When tetragonal Ge2HfNbO6 (P4/mmm) is calculated with MACE-MPA-0 (machine-learned potential), the formation energy per atom is -2.08 eV atom⁻¹.

When trigonal NbTiCrN3 (P3m1) is calculated with optB88-vdW (remark: doubtful: it includes the strain energy of another functional's geometry), the formation energy per atom is -1.48 eV atom⁻¹.